DFT results

Within PBEsol+D3(BJ), C₄H₃BrN₂ in P2₁/c (remark: doubtful: it includes the strain energy of another functional's geometry) is found to have a heat of formation of 0.0 eV atom⁻¹.
VTi₂Te₄ in P-1 was studied in PET-OMat-S (machine-learned potential), where its heat of formation equals -0.6 eV atom⁻¹.
Within BEEF-vdW, Pt₂S₂SeTe in P2₁/m (remark: doubtful: it includes the strain energy of another functional's geometry) is found to have a heat of formation of -0.3 eV atom⁻¹.
Within PBEsol, TaFeCa₂O₆ in P4/mmm (remark: doubtful) is found to have a heat of formation of -2.6 eV atom⁻¹.
In₄CuAu₂ in R-3m was studied in r2SCAN, where its heat of formation equals -0.2 eV atom⁻¹.
NiCoRuSi₆ in Imm2 was studied in PBEsol, where its heat of formation equals -0.5 eV atom⁻¹.
Within AM05, GaZnSiN₃ in Cc (remark: doubtful: it includes the strain energy of another functional's geometry) is found to have a heat of formation of -0.9 eV atom⁻¹.
Within HSE06, PtCoIrTi in F-43m (remark: doubtful: it includes the strain energy of another functional's geometry) is found to have a heat of formation of -0.5 eV atom⁻¹.